Computed values

TlLuCdTe3 (space group Cmcm, No. 63) / r2SCAN+rVV10 / density 7.60 g/cm³ / energy above competing phases 35 meV/atom / cohesive energy 3.54 eV/atom
LaNiSn (space group Pnma, No. 62) / GGA-PBEsol / density 8.14 g/cm³ / states at Fermi level 0.67 per eV per atom
Sc3Mg2NiSi3 (space group Amm2, No. 38) / r²SCAN / density 3.48 g/cm³ / energy above competing phases 55 meV/atom / cohesive energy 4.44 eV/atom / states at Fermi level 0.63 per eV per atom
YRh2B2C (space group I4/mmm, No. 139) / r²SCAN / density 7.42 g/cm³ / energy above competing phases -4 meV/atom / cohesive energy 6.51 eV/atom / states at Fermi level 0.33 per eV per atom
TlFeO2 (space group R-3c) / r²SCAN / density 7.60 g/cm³ / cohesive energy 4.46 eV/atom
T′-Eu2CuO4 / r²SCAN / density 7.95 g/cm³ / energy above competing phases -20 meV/atom / cohesive energy 5.28 eV/atom
Li9Sm3Tl4 (space group C2, No. 5) / r²SCAN / density 6.43 g/cm³ / energy above competing phases 45 meV/atom / states at Fermi level 0.43 per eV per atom
Be2Fe(PO4)2 (space group C2, No. 5) / r2SCAN+U / density 3.21 g/cm³ / energy above competing phases 31 meV/atom